Simulation summary

With PBEsol, we obtain for neutral H at an interstitial site in rocksalt yttrium monoselenide (space group No. 225) (simulation box of 32 atoms) a density of states within about 0.4 eV of the Fermi level of 0.479 states/eV per atom. With PBEsol, we obtain for a neutral N vacancy (next to 3 Mo and 3 W) in ordered W₀.₂₅Mo₀.₇₅N (space group No. 187) (simulation box of 32 atoms) a density of states within about 0.4 eV of the Fermi level of 0.410 states/eV per atom. With PBE, we obtain for S substituting for As in GaAlNAs (space group P3m1) (25% S) a density of states within about 0.4 eV of the Fermi level of 0.160 states/eV per atom. With LDA, we obtain for Hf3WSi8 (space group Amm2) a density of states within about 0.4 eV of the Fermi level of 0.404 states/eV per atom. Calculations on the Ag-Al-Bi compound Ag₆AlBi (space group No. 25) with r²SCAN yield a density of states within about 0.4 eV of the Fermi level of 0.259 states/eV per atom. Calculations on a neutral Bi vacancy in zincblende gallium bismide (space group No. 216) (simulation box of 32 atoms) with AM05 yield a density of states within about 0.4 eV of the Fermi level of 0.377 states/eV per atom. With PBE, we obtain for I substituting for Te in TeS3 (space group Im-3m) (1 in 8) a density of states within about 0.4 eV of the Fermi level of 0.619 states/eV per atom. Calculations on Sn substituting for Ga in Ir4In5Ga3 (space group P-43m) (1 in 6) with vdW-DF-C09 yield a density of states within about 0.4 eV of the Fermi level of 0.466 states/eV per atom.